We ran PET-MAD-S 1.6 (machine-learned potential) on the (110) surface of ZrTi2Nb6 (C2/m) (8.3 Å film) and found that its surface energy per unit area is 2.34 J/m^2.

When the (100) surface of AgInS2 (Pna21) (14.0 Å film) is calculated with DFT (PBEsol), the surface energy per unit area is 0.40 J/m^2.

We ran DFT (r2SCAN) on the (101) facet of Ca4InSb (P4/mmm, No. 123) (17.2 Å slab) and found that its surface energy per unit area is 0.48 J/m^2.

We ran r2SCAN+SOC on the (110) facet of La3Ag4Sn2Ge2 (C2/m, No. 12) (19.4 Å slab) (remark: doubtful: it includes the strain energy of another functional's geometry) and found that its surface energy per unit area is 1.05 J/m^2.

We ran hybrid DFT (HSE06) on the (100) facet of Ag2CuSbTe4 (I-42m, No. 121) (15.5 Å slab) (remark: doubtful: it includes the strain energy of another functional's geometry) and found that its surface energy per unit area is 0.35 J/m^2.

When the (110) facet of GaAlSb2 (I-42d, No. 122) (17.4 Å slab) is calculated with DFT (LDA) (remark: doubtful: it includes the strain energy of another functional's geometry), the surface energy per unit area is 0.70 J/m^2.

We ran optB86b-vdW on the (110) facet of CaZn (Pm-3m, No. 221) (20.4 Å slab) (remark: doubtful: it includes the strain energy of another functional's geometry) and found that its surface energy per unit area is 0.80 J/m^2.

When the (100) facet of Ni5Ga2Sb (I4/mmm, No. 139) (3.7 Å slab) is calculated with DFT (PBEsol), the surface energy per unit area is 1.55 J/m^2.

We ran hybrid DFT (HSE06) on the (11-20) facet of Ba2H3I (P-3m1, No. 164) (6.7 Å slab) and found that its surface energy per unit area is 0.37 J/m^2.

We ran r2SCAN-L on the (100) facet of SrAu5Zn (I-4m2, No. 119) (10.7 Å slab) (remark: doubtful: it includes the strain energy of another functional's geometry) and found that its surface energy per unit area is 0.80 J/m^2.

When the (010) facet of Sr5CaO6 (C2/m, No. 12) (5.4 Å slab) is calculated with hybrid DFT (HSE06), the surface energy per unit area is 1.36 J/m^2.

When the (100) facet of CoPdP (P4/nmm, No. 129) (7.1 Å slab) is calculated with DFT (PBEsol), the surface energy per unit area is 1.90 J/m^2.